Calculated properties

* Pb4Zr3TiO12 (Pm): r2SCANh net spin moment 0.00 μB per atom
* Cu8Fe2O5(PO4)4 (#5): r2SCAN+U net spin moment 0.00 μB per atom
* ErRh2B2C (#139): r2SCAN (remark: 4f moments left out) net spin moment 0.00 μB per atom
* Sc2CoGe2 (C2/m): r2SCAN net spin moment 0.00 μB per atom
* strontium bismuth tantalate (#139): r2SCAN net spin moment 0.00 μB per atom
* Sr2Ca(BO3)2 (#12): r2SCAN net spin moment 0.00 μB per atom
* ZrVCl6 (#163): r2SCAN+U+rVV10 (remark: the magnetic order is undecided) net spin moment 0.00 μB per atom
* BiSb2Te4 (#166): optB86b-vdW net spin moment 0.00 μB per atom